Relaxed structures from a DFT study of these cases:
- an In vacancy with added 2 H near the interface of amorphous HfO2 on amorphous In2O3
- an In vacancy near the interface of amorphous HfO2 on amorphous In2O3

They can include metastable forms and reference structures, such as a clean host or a free molecule. Learned potentials proposed many of the starting structures, and made any amorphous part.

A periodic cell (H2Hf40In51O158, charge -1), relaxed in r2SCAN:
251
Lattice="11 0 0 0 11 0 0 0 26.2338" pbc="T T T"
O 10.893 9.497 0.019
Hf 7.722 8.152 0.194
Hf 5.586 5.484 0.32
O 9.526 7.149 0.253
O 5.849 9.478 0.253
O 10.997 4.588 0.425
O 3.905 6.464 0.535
In 9.845 0.243 0.611
O 1.079 0.836 0.574
In 1.818 5.714 0.571
O 7.74 0.882 0.739
O 2.729 3.692 0.998
O 2.811 9.673 1.116
In 5.739 0.354 1.386
In 0.777 2.922 1.426
In 4.347 8.3 1.43
O 3.79 1.282 1.595
O 6.522 7.208 1.658
O 8.682 9.345 1.654
O 9.918 1.989 1.877
In 10.728 8.331 1.902
In 7.941 2.868 2.043
O 5.585 4.619 2.105
O 1.512 7.25 2.096
In 2.137 0.149 2.448
O 6.109 2.027 2.636
In 4.193 3.077 2.701
O 1.033 4.762 2.913
O 8.257 4.714 3.064
O 0.219 10.179 3.091
O 5.646 10.151 3.2
O 1.391 1.954 3.294
In 7.5 9.144 3.313
O 4.269 7.487 3.403
In 6.498 5.935 3.462
In 10.166 5.329 3.632
O 9.992 7.442 3.72
In 2.368 6.435 3.805
In 10.302 1.397 3.893
O 8.264 1.965 4.077
O 3.508 4.509 4.191
O 7.145 7.573 4.525
O 2.719 10.541 4.479
In 6.364 0.926 4.552
O 4.367 1.995 4.638
O 10.425 3.398 4.716
In 1.566 3.61 4.683
In 4.271 9.024 4.866
O 7.936 10.399 4.91
In 0.844 9.6 5.07
O 2.272 8.033 5.307
O 6.44 4.997 5.423
In 8.335 3.563 5.503
O 1.264 5.584 5.595
In 8.962 7.51 5.643
O 10.74 0.465 5.684
O 9.271 5.482 5.721
In 4.822 3.701 5.815
In 3.234 0.863 6.105
O 5.143 10.668 6.122
O 6.712 2.373 6.199
O 1.856 2.554 6.444
O 10.395 8.864 6.464
In 9.028 10.535 6.637
O 4.661 7.885 6.655
In 2.646 6.71 7.02
In 10.765 4.959 7.121
O 4.205 5.168 7.247
In 6.057 6.298 7.175
O 7.627 7.869 7.213
O 9.651 3.08 7.398
In 0.357 1.566 7.531
O 4.236 2.307 7.46
O 1.922 10.867 7.529
In 6.031 1.327 7.842
In 5.8 9.279 7.874
O 7.451 10.745 8.04
O 1.612 5.038 8.168
O 10.169 0.052 8.374
O 10.136 6.517 8.4
In 2.987 3.586 8.534
O 7.312 5.111 8.604
O 1.742 7.681 8.616
In 0.357 9.196 8.59
O 4.763 10.874 8.946
In 8.286 7.154 9.143
O 5.997 7.588 9.129
O 1.553 2.119 9.339
In 8.714 3.439 9.333
In 2.714 0.294 9.513
O 6.643 2.328 9.579
In 0.761 6.044 9.811
O 9.576 8.87 9.784
O 10.525 4.274 9.86
In 8.667 10.799 9.978
O 4.047 4.138 10.201
In 6.044 4.428 10.185
O 1.386 9.968 10.366
O 9.334 1.754 10.588
In 5.667 0.701 10.811
O 6.786 9.93 10.778
In 0.407 2.856 11.093
O 3.694 0.988 11.249
O 7.947 7.278 11.245
O 3.637 7.415 11.211
In 5.744 7.958 11.197
O 7.855 4.2 11.266
O 1.653 4.817 11.512
O 0.484 7.229 11.515
O 5.763 5.846 11.742
In 2.074 8.616 11.759
In 9.689 8.284 11.899
In 3.662 5.416 11.968
O 9.014 10.354 12.167
In 8.299 2.517 12.415
O 6.705 1.142 12.505
O 1.183 1.753 12.737
H 9.537 10.992 12.686
O 10.213 3.629 12.776
In 7.702 5.757 12.771
In 3.207 2.122 12.918
In 0.224 5.466 13.045
O 4.435 3.709 13.107
O 5.761 8.723 13.191
In 7.176 10.244 13.341
O 9.506 6.74 13.423
O 0.065 9.128 13.398
O 3.022 9.079 13.523
H 10.847 10.045 13.632
O 9.228 1.541 14.011
O 7.182 3.54 14.114
O 3.937 6.095 14.147
O 1.402 4.08 14.311
Hf 0.1 2.491 14.488
O 3.706 0.97 14.553
O 6.705 6.045 14.571
Hf 4.438 8.11 14.728
In 2.155 10.483 14.75
Hf 5.378 4.34 14.804
O 0.773 6.569 14.769
O 8.564 9.109 14.792
O 6.874 0.356 15.171
O 0.471 0.535 15.182
Hf 10.391 8.04 15.224
Hf 2.369 5.512 15.51
Hf 7.967 2.23 15.551
O 9.68 3.614 15.604
O 1.156 8.898 15.752
O 3.554 3.864 15.909
O 6.024 8.39 15.903
O 3.772 9.786 16.062
Hf 4.9 0.634 16.183
O 5.882 2.632 16.213
O 9.234 6.529 16.294
O 3.298 7.204 16.322
Hf 7.129 6.866 16.425
Hf 8.065 10.107 16.518
O 9.107 0.857 16.613
O 0.88 2.48 16.583
O 5.678 5.377 16.692
O 10.026 9.409 16.931
Hf 9.409 4.712 17.237
Hf 0.09 0.776 17.331
O 8.024 3.249 17.442
O 1.717 5.087 17.379
Hf 2.265 8.576 17.358
O 6.211 10.714 17.483
O 3.637 1.185 17.613
Hf 2.539 3.143 17.62
O 7.812 8.386 17.766
O 1.478 10.428 17.944
Hf 6.23 4 17.974
O 0.648 7.515 18.13
O 7.629 5.63 18.227
O 4.385 3.458 18.54
O 10.59 4.463 18.788
Hf 9.923 8.635 18.824
O 8.454 10.392 18.837
O 1.495 1.705 18.948
O 10.079 1.563 19.038
Hf 6.55 9.683 19.128
O 3.176 9.054 19.203
Hf 1.192 5.845 19.349
Hf 2.901 0.178 19.362
O 5.825 7.846 19.384
O 2.113 3.916 19.637
O 3.141 6.26 19.59
O 9.064 7.186 19.897
O 4.95 10.755 19.902
Hf 0.228 2.941 20.112
O 6.132 4.469 20.07
Hf 7.146 6.398 20.176
O 10.479 9.906 20.274
Hf 8.944 0.612 20.419
Hf 4.072 3.696 20.502
Hf 4.018 7.675 20.503
O 7.202 1.805 20.594
O 0.507 7.437 20.651
O 3.656 1.729 20.788
O 7.158 10.25 21.074
O 0.273 4.93 21.191
O 1.926 10.764 21.216
O 9.575 2.506 21.341
O 8.413 5.15 21.299
Hf 5.609 0.796 21.516
O 5.484 6.642 21.506
Hf 0.848 9.109 21.73
Hf 7.444 3.495 21.825
Hf 9.897 6.542 21.829
O 1.081 2.482 21.997
O 3.187 4.729 21.99
O 7.804 7.615 21.983
O 5.368 2.87 22.144
O 2.791 8.07 22.051
O 9.322 0.137 22.377
O 10.018 8.533 22.645
O 4.266 10.939 22.733
Hf 2.47 1.074 22.817
Hf 8.048 9.567 22.876
Hf 1.312 4.458 23.015
O 6.468 4.778 23.219
O 0.648 6.471 23.221
Hf 10.236 1.8 23.273
Hf 6.498 6.8 23.355
O 6.797 0.32 23.543
O 8.208 2.775 23.508
Hf 4.444 4.4 23.608
O 6.173 8.829 23.651
O 0.815 0.607 23.82
O 3.001 2.823 23.822
O 1.166 9.044 23.822
O 9.206 6.289 23.891
O 10.752 3.668 24.013
O 4.57 6.437 23.967
Hf 2.638 7.313 24.004
O 2.497 5.234 24.513
Hf 5.045 10.312 24.532
Hf 10.484 7.875 24.677
O 8.603 9.032 24.801
O 3.147 0.429 24.87
O 3.541 8.914 24.908
O 9.373 1.138 25.019
Hf 7.444 1.772 25.096
In 9.41 4.768 25.338
O 6.893 6.567 25.418
O 4.98 3.891 25.511
O 5.491 1.141 25.588
O 1.296 7.389 25.613
Hf 1.804 10.079 25.561
In 3.548 2.245 25.877
O 7.844 3.614 26.193

A periodic cell (H2Hf40In51O158, charge -1), relaxed in r2SCAN:
251
Lattice="11 0 0 0 11 0 0 0 26.2338" pbc="T T T"
O 10.893 9.498 0.019
Hf 7.721 8.152 0.195
Hf 5.586 5.485 0.32
O 9.526 7.15 0.255
O 5.847 9.478 0.254
O 10.996 4.588 0.426
O 3.904 6.464 0.535
In 9.844 0.243 0.612
O 1.078 0.837 0.574
In 1.816 5.714 0.572
O 7.74 0.882 0.74
O 2.728 3.692 0.997
O 2.809 9.675 1.116
In 5.739 0.354 1.386
In 0.776 2.921 1.425
In 4.343 8.301 1.428
O 3.789 1.282 1.596
O 6.521 7.207 1.657
O 8.682 9.345 1.655
O 9.917 1.989 1.878
In 10.728 8.332 1.902
In 7.941 2.869 2.043
O 5.584 4.619 2.105
O 1.513 7.253 2.095
In 2.137 0.15 2.448
O 6.109 2.028 2.636
In 4.192 3.078 2.701
O 1.033 4.764 2.912
O 8.258 4.716 3.061
O 0.219 10.181 3.091
O 5.646 10.154 3.203
O 1.391 1.956 3.293
In 7.5 9.147 3.314
O 4.268 7.49 3.402
In 6.499 5.936 3.461
In 10.165 5.33 3.631
O 9.994 7.443 3.721
In 2.367 6.437 3.805
In 10.301 1.399 3.893
O 8.263 1.968 4.078
O 3.509 4.511 4.191
O 7.147 7.574 4.523
O 2.718 10.543 4.479
In 6.364 0.928 4.553
O 4.366 1.997 4.639
O 10.425 3.4 4.716
In 1.566 3.612 4.683
In 4.271 9.026 4.865
O 7.937 10.402 4.91
In 0.844 9.602 5.07
O 2.272 8.035 5.307
O 6.44 4.999 5.423
In 8.335 3.564 5.505
O 1.264 5.585 5.595
In 8.963 7.512 5.643
O 10.739 0.467 5.685
O 9.271 5.483 5.72
In 4.822 3.702 5.815
In 3.233 0.864 6.106
O 5.143 10.67 6.122
O 6.711 2.375 6.2
O 1.856 2.555 6.443
O 10.395 8.866 6.465
In 9.027 10.536 6.638
O 4.661 7.887 6.655
In 2.646 6.711 7.02
In 10.766 4.96 7.12
O 4.205 5.17 7.247
In 6.058 6.3 7.175
O 7.627 7.87 7.212
O 9.651 3.082 7.398
In 0.356 1.568 7.531
O 4.235 2.309 7.46
O 1.921 10.868 7.529
In 6.03 1.329 7.843
In 5.8 9.281 7.875
O 7.45 10.747 8.04
O 1.611 5.039 8.167
O 10.169 0.054 8.375
O 10.136 6.517 8.398
In 2.987 3.587 8.535
O 7.312 5.112 8.604
O 1.742 7.682 8.615
In 0.357 9.198 8.59
O 4.763 10.876 8.947
In 8.286 7.155 9.143
O 5.997 7.588 9.128
O 1.553 2.12 9.339
In 8.714 3.44 9.333
In 2.714 0.296 9.515
O 6.643 2.329 9.58
In 0.76 6.044 9.81
O 9.577 8.871 9.784
O 10.525 4.275 9.861
In 8.667 10.799 9.979
O 4.048 4.139 10.202
In 6.045 4.429 10.185
O 1.387 9.968 10.366
O 9.335 1.755 10.588
In 5.668 0.702 10.812
O 6.786 9.931 10.776
In 0.407 2.856 11.093
O 3.695 0.989 11.249
O 7.948 7.279 11.245
O 3.637 7.416 11.211
In 5.744 7.959 11.197
O 7.856 4.202 11.267
O 1.654 4.817 11.512
O 0.485 7.229 11.514
O 5.764 5.847 11.742
In 2.074 8.616 11.761
In 9.69 8.285 11.899
In 3.663 5.417 11.968
O 9.015 10.354 12.167
In 8.3 2.518 12.416
O 6.707 1.141 12.505
O 1.183 1.753 12.736
H 9.537 10.992 12.688
O 10.213 3.63 12.777
In 7.702 5.759 12.771
In 3.207 2.123 12.919
In 0.225 5.467 13.045
O 4.436 3.709 13.107
O 5.762 8.723 13.191
In 7.177 10.243 13.342
O 9.506 6.741 13.423
O 0.068 9.128 13.397
O 3.024 9.08 13.523
H 10.847 10.044 13.632
O 9.228 1.54 14.011
O 7.182 3.539 14.114
O 3.937 6.095 14.147
O 1.403 4.08 14.311
Hf 0.1 2.49 14.488
O 3.707 0.97 14.554
O 6.705 6.045 14.571
Hf 4.439 8.109 14.728
Hf 5.379 4.34 14.804
O 0.774 6.57 14.768
O 8.566 9.109 14.791
In 2.155 10.483 14.75
O 6.874 0.356 15.171
O 0.471 0.534 15.182
Hf 10.392 8.04 15.224
Hf 2.369 5.511 15.51
Hf 7.967 2.229 15.552
O 9.681 3.613 15.605
O 1.157 8.898 15.753
O 3.554 3.864 15.909
O 6.027 8.39 15.902
O 3.773 9.785 16.063
Hf 4.901 0.633 16.184
O 5.883 2.632 16.213
O 9.234 6.529 16.293
O 3.299 7.204 16.322
Hf 7.13 6.866 16.425
Hf 8.065 10.106 16.518
O 9.107 0.855 16.613
O 0.881 2.479 16.582
O 5.679 5.377 16.693
O 10.026 9.407 16.931
Hf 9.409 4.711 17.237
Hf 0.09 0.776 17.331
O 8.024 3.249 17.443
O 1.717 5.086 17.38
Hf 2.266 8.576 17.358
O 6.211 10.713 17.484
O 3.637 1.184 17.614
Hf 2.54 3.142 17.62
O 7.812 8.385 17.766
O 1.478 10.428 17.945
Hf 6.23 4 17.974
O 0.648 7.514 18.13
O 7.63 5.63 18.227
O 4.385 3.457 18.541
O 10.59 4.463 18.788
Hf 9.923 8.634 18.825
O 8.455 10.391 18.837
O 1.495 1.704 18.949
O 10.079 1.562 19.039
Hf 6.551 9.683 19.128
O 3.176 9.054 19.203
Hf 1.192 5.845 19.349
Hf 2.902 0.177 19.363
O 5.825 7.846 19.384
O 2.113 3.915 19.637
O 3.142 6.26 19.59
O 9.063 7.186 19.898
O 4.95 10.754 19.903
Hf 0.228 2.94 20.112
O 6.132 4.469 20.07
Hf 7.146 6.398 20.177
O 10.48 9.906 20.275
Hf 8.944 0.611 20.419
Hf 4.073 3.695 20.503
Hf 4.018 7.675 20.504
O 7.202 1.804 20.595
O 0.507 7.437 20.651
O 3.656 1.728 20.789
O 7.159 10.249 21.074
O 0.273 4.93 21.191
O 1.926 10.763 21.216
O 9.576 2.506 21.341
O 8.413 5.15 21.3
Hf 5.609 0.795 21.517
O 5.484 6.642 21.506
Hf 0.848 9.109 21.73
Hf 7.444 3.495 21.825
Hf 9.897 6.541 21.829
O 1.081 2.482 21.997
O 3.188 4.729 21.99
O 7.804 7.614 21.984
O 5.369 2.869 22.145
O 2.79 8.07 22.051
O 9.322 0.136 22.377
O 10.018 8.532 22.645
O 4.266 10.939 22.733
Hf 2.47 1.074 22.817
Hf 8.048 9.566 22.876
Hf 1.313 4.458 23.014
O 6.468 4.779 23.219
O 0.649 6.471 23.22
Hf 10.236 1.8 23.273
Hf 6.497 6.8 23.355
O 6.797 0.32 23.543
O 8.209 2.776 23.509
Hf 4.444 4.4 23.608
O 6.173 8.83 23.652
O 0.816 0.606 23.821
O 3.002 2.823 23.822
O 1.165 9.044 23.823
O 9.207 6.289 23.892
O 10.754 3.667 24.014
O 4.57 6.438 23.968
Hf 2.637 7.313 24.004
O 2.497 5.233 24.513
Hf 5.044 10.312 24.532
Hf 10.483 7.875 24.678
O 8.603 9.031 24.802
O 3.147 0.43 24.871
O 3.54 8.915 24.909
O 9.373 1.137 25.02
Hf 7.444 1.772 25.096
In 9.41 4.766 25.337
O 6.893 6.567 25.418
O 4.981 3.891 25.511
O 5.491 1.14 25.588
O 1.294 7.387 25.614
Hf 1.803 10.081 25.559
In 3.548 2.246 25.876
O 7.844 3.614 26.193

A periodic cell (H2Hf40In51O158, charge -1), relaxed in r2SCAN:
251
Lattice="11 0 0 0 11 0 0 0 26.2338" pbc="T T T"
O 10.892 9.493 0.019
O 9.527 7.142 0.249
Hf 7.721 8.149 0.198
O 5.851 9.473 0.25
Hf 5.595 5.482 0.324
O 0.001 4.583 0.424
O 3.91 6.458 0.532
In 9.847 0.241 0.611
O 1.081 0.828 0.575
In 1.823 5.707 0.559
O 7.743 0.878 0.738
O 2.729 3.684 0.997
O 2.812 9.663 1.119
In 5.742 0.346 1.387
In 0.777 2.917 1.432
In 4.352 8.292 1.43
O 3.79 1.272 1.596
O 6.519 7.192 1.648
O 8.684 9.338 1.657
O 9.921 1.98 1.885
In 10.732 8.323 1.903
In 7.942 2.859 2.042
O 5.585 4.609 2.106
O 1.511 7.232 2.089
In 2.138 0.139 2.453
O 6.111 2.018 2.637
In 4.198 3.066 2.701
O 1.03 4.74 2.914
O 8.259 4.709 3.045
O 0.219 10.169 3.093
O 5.657 10.143 3.198
O 1.387 1.938 3.297
In 7.517 9.151 3.328
O 4.27 7.477 3.4
In 6.5 5.927 3.461
In 10.164 5.314 3.622
O 9.999 7.43 3.718
In 2.369 6.421 3.799
In 10.298 1.383 3.907
O 8.262 1.962 4.076
O 3.51 4.496 4.187
O 7.153 7.565 4.515
O 2.717 10.528 4.481
In 6.364 0.913 4.556
O 4.364 1.982 4.638
O 10.431 3.386 4.735
In 1.576 3.587 4.681
In 4.267 9.01 4.866
O 7.946 10.398 4.929
In 0.84 9.59 5.076
O 2.265 8.018 5.3
O 6.434 4.984 5.418
In 8.328 3.551 5.507
O 1.277 5.565 5.586
In 8.964 7.496 5.642
O 10.728 0.446 5.699
O 9.263 5.467 5.694
In 4.82 3.683 5.818
In 3.238 0.844 6.11
O 5.147 10.654 6.115
O 6.71 2.36 6.2
O 1.854 2.529 6.447
O 10.391 8.848 6.468
O 4.652 7.871 6.648
In 9.02 10.515 6.681
In 2.642 6.688 7.014
In 10.775 4.919 7.069
O 4.195 5.147 7.248
In 6.04 6.282 7.171
O 7.615 7.846 7.2
O 9.654 3.062 7.406
In 0.354 1.541 7.542
O 4.242 2.287 7.463
O 1.919 10.839 7.524
In 6.043 1.306 7.844
In 5.807 9.258 7.879
O 7.448 10.722 8.076
O 1.598 4.99 8.16
O 10.17 0.04 8.409
O 10.118 6.431 8.363
In 2.982 3.554 8.541
O 7.301 5.074 8.592
O 1.724 7.641 8.603
In 0.365 9.181 8.578
O 4.754 10.855 8.931
In 8.285 7.107 9.109
O 5.967 7.543 9.106
In 8.719 3.426 9.331
O 1.549 2.089 9.354
In 2.713 0.264 9.51
O 6.641 2.317 9.582
O 9.576 8.798 9.711
In 0.739 6.003 9.787
O 10.507 4.256 9.937
In 8.723 10.736 10.099
O 4.037 4.104 10.213
In 6.034 4.407 10.176
O 1.387 9.939 10.358
O 9.348 1.753 10.606
In 5.678 0.668 10.787
O 6.741 9.873 10.774
In 0.392 2.81 11.121
O 3.707 0.957 11.239
O 7.928 7.216 11.195
O 3.601 7.387 11.217
In 5.711 7.924 11.174
O 7.842 4.185 11.274
O 1.648 4.779 11.536
O 0.455 7.182 11.485
O 5.743 5.819 11.739
In 2.026 8.583 11.774
In 9.658 8.243 11.854
In 3.65 5.394 11.973
O 9.083 10.231 12.182
In 8.291 2.492 12.393
O 6.748 1.093 12.467
In 7.696 5.757 12.741
O 1.203 1.763 12.784
O 10.196 3.595 12.848
In 3.241 2.093 12.893
In 0.213 5.466 13.023
O 4.441 3.696 13.123
H 10.65 9.972 13.132
O 5.786 8.658 13.185
In 7.243 10.162 13.239
O 9.501 6.739 13.413
O 0.179 9.181 13.362
O 3.05 9.078 13.498
H 9.459 0.543 13.904
O 9.271 1.485 14.019
O 7.184 3.412 14.126
O 3.975 6.096 14.163
O 1.425 4.115 14.334
O 3.66 0.946 14.547
Hf 0.181 2.567 14.545
O 6.771 5.949 14.583
In 2.062 10.459 14.649
O 0.812 6.598 14.717
Hf 4.447 8.122 14.713
Hf 5.391 4.311 14.812
O 8.601 9.109 14.777
O 6.883 0.337 15.141
O 0.487 0.605 15.238
Hf 10.408 8.063 15.186
Hf 2.397 5.552 15.522
Hf 7.897 2.206 15.639
O 9.635 3.559 15.604
O 1.16 8.909 15.754
O 3.564 3.882 15.917
O 6.061 8.37 15.871
O 3.759 9.783 16.043
Hf 4.862 0.586 16.163
O 5.874 2.622 16.249
O 9.266 6.515 16.285
O 3.316 7.224 16.332
Hf 7.153 6.845 16.417
Hf 8.051 10.074 16.501
O 9.099 0.828 16.6
O 0.86 2.55 16.63
O 5.687 5.377 16.699
O 10.021 9.389 16.918
Hf 9.412 4.7 17.234
Hf 0.096 0.798 17.343
O 1.738 5.114 17.385
Hf 2.282 8.609 17.353
O 8.015 3.232 17.48
O 6.199 10.692 17.462
O 3.626 1.185 17.598
Hf 2.552 3.165 17.631
O 7.812 8.371 17.763
Hf 6.227 4.009 17.995
O 1.462 10.439 17.963
O 0.671 7.536 18.137
O 7.651 5.623 18.224
O 4.391 3.451 18.557
O 10.596 4.482 18.782
Hf 9.933 8.64 18.817
O 8.453 10.393 18.828
O 10.072 1.584 19.033
O 1.499 1.718 18.956
Hf 6.55 9.692 19.124
O 3.194 9.072 19.199
Hf 1.2 5.864 19.349
Hf 2.905 0.193 19.369
O 5.83 7.856 19.387
O 2.117 3.93 19.639
O 3.15 6.269 19.601
O 9.072 7.195 19.896
O 4.959 10.779 19.895
Hf 0.229 2.956 20.114
O 6.131 4.488 20.075
Hf 7.155 6.413 20.178
O 10.477 9.917 20.271
Hf 8.945 0.615 20.414
Hf 4.073 3.704 20.516
Hf 4.024 7.688 20.508
O 7.204 1.815 20.593
O 0.512 7.447 20.656
O 3.652 1.737 20.797
O 7.161 10.257 21.071
O 0.274 4.938 21.19
O 1.927 10.771 21.214
O 9.579 2.512 21.34
O 8.417 5.157 21.296
Hf 5.615 0.803 21.521
O 5.489 6.654 21.506
Hf 0.847 9.121 21.732
Hf 7.448 3.503 21.826
Hf 9.901 6.548 21.83
O 1.084 2.492 21.995
O 3.187 4.738 21.998
O 7.808 7.619 21.98
O 5.37 2.877 22.144
O 2.792 8.082 22.051
O 9.321 0.143 22.373
O 10.019 8.54 22.646
O 4.267 10.943 22.731
Hf 2.471 1.079 22.817
Hf 8.05 9.573 22.876
Hf 1.311 4.463 23.017
O 6.469 4.784 23.217
O 0.651 6.476 23.221
Hf 10.236 1.806 23.272
Hf 6.499 6.806 23.355
O 6.797 0.325 23.539
O 8.207 2.777 23.507
Hf 4.446 4.404 23.615
O 6.173 8.835 23.644
O 0.814 0.612 23.813
O 3.004 2.825 23.824
O 1.167 9.049 23.823
O 9.209 6.292 23.888
O 10.75 3.674 24.012
O 4.57 6.441 23.964
Hf 2.639 7.317 24.001
O 2.497 5.236 24.518
Hf 5.044 10.313 24.53
Hf 10.485 7.879 24.677
O 8.6 9.031 24.801
O 3.145 0.428 24.869
O 3.543 8.915 24.908
O 9.374 1.139 25.019
Hf 7.445 1.774 25.097
In 9.411 4.777 25.344
O 6.896 6.566 25.413
O 4.985 3.888 25.512
O 5.493 1.137 25.589
O 1.299 7.394 25.612
Hf 1.806 10.075 25.567
In 3.55 2.241 25.878
O 7.846 3.613 26.192

A periodic cell (H2Hf40In51O158, charge -1), relaxed in r2SCAN:
251
Lattice="11 0 0 0 11 0 0 0 26.2338" pbc="T T T"
O 10.888 9.497 0.022
Hf 7.72 8.148 0.208
O 5.84 9.482 0.249
Hf 5.553 5.507 0.315
O 9.521 7.156 0.262
O 10.981 4.582 0.417
O 3.869 6.48 0.536
In 9.84 0.245 0.608
O 1.075 0.841 0.567
In 1.79 5.716 0.608
O 7.738 0.874 0.731
O 2.719 3.693 0.995
O 2.796 9.686 1.115
In 5.737 0.36 1.381
In 0.767 2.919 1.419
In 4.333 8.314 1.427
O 3.787 1.286 1.593
O 6.495 7.212 1.645
O 8.675 9.353 1.664
O 9.913 1.986 1.874
In 10.723 8.359 1.919
In 7.942 2.879 2.033
O 5.57 4.64 2.098
O 1.501 7.276 2.106
In 2.132 0.16 2.453
O 6.105 2.045 2.616
In 4.189 3.092 2.694
O 1.027 4.781 2.891
O 8.252 4.731 3.044
O 0.213 10.204 3.112
O 5.659 10.178 3.209
O 1.383 1.966 3.289
In 7.521 9.188 3.346
O 4.261 7.519 3.402
In 6.499 5.959 3.452
In 10.16 5.352 3.613
O 9.98 7.463 3.722
In 2.364 6.464 3.811
In 10.294 1.402 3.9
O 8.259 1.984 4.06
O 3.497 4.536 4.18
In 6.358 0.957 4.544
O 7.148 7.595 4.523
O 2.718 10.569 4.487
O 4.361 2.028 4.631
O 10.422 3.417 4.702
In 1.563 3.624 4.67
In 4.269 9.057 4.863
O 7.935 10.434 4.95
In 0.845 9.639 5.107
O 2.267 8.059 5.31
O 6.432 5.033 5.412
In 8.333 3.587 5.485
O 1.262 5.602 5.578
O 10.714 0.485 5.705
O 9.264 5.503 5.691
In 8.961 7.532 5.657
In 4.81 3.744 5.808
In 3.233 0.893 6.117
O 5.149 10.716 6.12
O 6.71 2.413 6.175
O 1.841 2.564 6.435
O 10.386 8.886 6.482
O 4.662 7.934 6.648
In 9.011 10.546 6.699
In 2.644 6.729 7.015
In 10.765 4.974 7.081
O 4.207 5.215 7.246
In 6.057 6.349 7.159
O 7.625 7.913 7.223
O 4.239 2.357 7.442
O 9.644 3.114 7.39
In 0.344 1.582 7.538
O 1.908 10.873 7.524
In 6.039 1.365 7.809
In 5.787 9.328 7.881
O 1.602 5.026 8.149
O 7.437 10.78 8.104
O 10.162 0.088 8.419
O 10.101 6.489 8.383
In 2.977 3.586 8.553
O 7.31 5.173 8.595
O 1.708 7.676 8.59
In 0.345 9.212 8.608
O 4.726 10.943 8.912
O 5.964 7.633 9.124
In 8.285 7.198 9.164
O 1.541 2.115 9.346
In 8.714 3.497 9.319
In 2.678 0.272 9.534
O 6.635 2.422 9.528
In 0.742 6.03 9.781
O 9.568 8.886 9.769
O 10.527 4.27 9.907
In 8.688 10.813 10.109
O 4.049 4.146 10.209
In 6.037 4.502 10.157
O 1.384 9.926 10.392
O 9.307 1.823 10.603
In 5.616 0.845 10.731
O 6.637 10.008 10.825
In 0.387 2.817 11.112
O 3.653 1.031 11.244
O 3.535 7.4 11.225
In 5.633 7.993 11.17
O 7.849 4.303 11.269
O 7.919 7.387 11.252
O 1.653 4.775 11.537
O 0.391 7.156 11.473
O 5.728 5.892 11.727
In 1.943 8.557 11.86
In 3.646 5.409 11.986
In 9.703 8.398 11.951
O 8.975 10.37 12.221
O 6.64 1.287 12.437
In 8.269 2.611 12.396
In 7.671 5.899 12.735
O 1.171 1.722 12.771
O 10.211 3.609 12.836
In 3.197 2.116 12.95
In 0.209 5.462 13.007
O 4.445 3.694 13.124
In 7.04 10.314 13.092
O 5.768 8.67 13.183
H 9.4 0.613 13.449
O 9.511 6.75 13.437
O 0.21 9.019 13.422
O 3.091 9.038 13.535
O 9.249 1.462 13.932
O 7.187 3.416 14.162
O 3.977 6.09 14.171
H 9.291 9.873 14.159
O 1.464 4.048 14.318
Hf 0.17 2.533 14.528
In 1.925 10.4 14.521
O 3.583 0.871 14.553
O 6.727 5.954 14.586
O 8.686 9.249 14.606
Hf 5.409 4.281 14.812
O 0.817 6.468 14.791
Hf 4.49 8.124 14.753
O 6.839 0.284 15.101
Hf 10.544 7.998 15.123
O 0.458 0.584 15.258
Hf 2.446 5.489 15.532
Hf 7.887 2.137 15.612
O 9.629 3.485 15.587
O 6.25 8.405 15.795
O 1.229 8.868 15.772
O 3.581 3.815 15.919
O 3.833 9.709 16.086
Hf 4.819 0.542 16.152
O 5.879 2.562 16.247
O 9.203 6.436 16.259
O 3.375 7.173 16.364
Hf 7.156 6.773 16.457
Hf 7.993 10.018 16.508
O 9.073 0.747 16.576
O 0.856 2.529 16.635
O 5.693 5.314 16.719
O 9.966 9.262 16.844
Hf 9.41 4.636 17.215
Hf 0.098 0.776 17.337
O 1.781 5.076 17.398
Hf 2.338 8.578 17.367
O 8.02 3.17 17.462
O 6.205 10.68 17.466
O 3.605 1.135 17.602
Hf 2.553 3.122 17.641
O 7.791 8.317 17.796
Hf 6.237 3.938 18.008
O 1.437 10.394 17.974
O 0.692 7.504 18.131
O 7.658 5.553 18.248
O 4.397 3.391 18.566
O 10.606 4.457 18.765
Hf 9.936 8.597 18.785
O 8.453 10.357 18.794
O 10.059 1.566 19.014
O 1.49 1.685 18.96
Hf 6.54 9.669 19.136
O 3.193 9.048 19.231
Hf 1.206 5.837 19.344
Hf 2.892 0.162 19.383
O 5.817 7.834 19.401
O 2.119 3.895 19.645
O 3.156 6.239 19.61
O 9.086 7.161 19.888
O 4.957 10.763 19.896
Hf 0.223 2.933 20.11
O 6.125 4.457 20.082
Hf 7.157 6.387 20.177
O 10.466 9.88 20.251
Hf 8.947 0.582 20.394
Hf 4.071 3.676 20.52
Hf 4.022 7.65 20.536
O 7.202 1.79 20.581
O 0.522 7.418 20.66
O 3.639 1.709 20.811
O 7.171 10.236 21.058
O 0.272 4.912 21.184
O 1.911 10.747 21.222
O 9.576 2.482 21.327
O 8.413 5.135 21.3
Hf 5.616 0.782 21.527
O 5.495 6.622 21.519
Hf 0.838 9.094 21.732
Hf 7.443 3.478 21.82
Hf 9.903 6.526 21.826
O 1.077 2.467 21.995
O 3.19 4.722 21.995
O 7.808 7.602 21.969
O 5.371 2.849 22.146
O 2.787 8.052 22.072
O 9.327 0.118 22.357
O 10.015 8.518 22.645
O 4.26 10.915 22.725
Hf 2.474 1.064 22.817
Hf 8.05 9.553 22.871
Hf 1.312 4.445 23.017
O 6.47 4.76 23.222
O 0.631 6.448 23.229
Hf 10.236 1.781 23.262
Hf 6.521 6.782 23.364
O 6.791 0.308 23.518
O 8.214 2.757 23.496
Hf 4.443 4.396 23.617
O 6.171 8.815 23.638
O 0.817 0.591 23.822
O 2.998 2.816 23.82
O 1.157 9.026 23.83
O 9.181 6.281 23.887
O 10.749 3.649 24.006
O 4.586 6.427 23.993
Hf 2.635 7.3 24.025
O 2.5 5.224 24.507
Hf 5.042 10.297 24.528
Hf 10.475 7.863 24.685
O 8.592 9.019 24.798
O 3.149 0.425 24.864
O 3.534 8.909 24.918
O 9.368 1.111 25.003
Hf 7.443 1.762 25.09
In 9.404 4.749 25.319
O 6.896 6.561 25.426
O 4.975 3.888 25.52
O 5.492 1.132 25.573
O 1.28 7.366 25.619
Hf 1.794 10.088 25.554
In 3.544 2.242 25.877
O 7.855 3.587 26.176
